Calculated properties

vacuum-separated Hf₀.₅Zr₀.₅O₂ (100) slab containing 8 cation layers and constructed from the monoclinic structure (space group P21/c), Hf/Zr/Hf/Zr plane sequence, bare faces by r2SCAN+rVV10 (remark: not checked against measurements) -> tensile (+) or compressive (−) surface stress along the cell's 5.21 Å axis 0.80 N/m, surface stress σ_s perpendicular to the 5.21 Å cell vector (negative if compressive) -0.52 N/m, absolute in-plane shear surface stress parallel to the 5.21 Å cell edge 0.01 N/m